First-principles data

Calculations on the initial uptake of bis(cyclopentadienyl)dihydridomolybdenum after the inhibitor acetylacetone (enol) (100 Pa; a full layer wherever it stays) on TiN(100) (bare) versus OH-terminated a-SiO2 at 4.1 per nm² (10 Pa precursor partial pressure) with transition-state theory on r²SCAN+rVV10 (no better than guessing on published processes) (remark: this method missed its lab check on sticking probabilities; first steps on ideal surfaces, not a film's selectivity; one patch of a glass that a learned potential made; the limits are for a further step that takes 1 s or no time; the slab has a lower form; this approach missed its lab check on selectivity; uptake on SiO2 may be too high; uptake on TiN(100) may be too low) yield a lower-bound log₁₀ uptake-rate ratio, TiN(100)/SiO2, at 150 °C of -60.1, a lower-bound log₁₀ uptake-rate ratio, TiN(100)/SiO2, at 250 °C of -44.8, a log10 of the TiN(100)/SiO2 uptake rate ratio, upper limit, at 150 °C of -52.6 and a log10 of the TiN(100)/SiO2 uptake rate ratio, upper limit, at 250 °C of -42.6.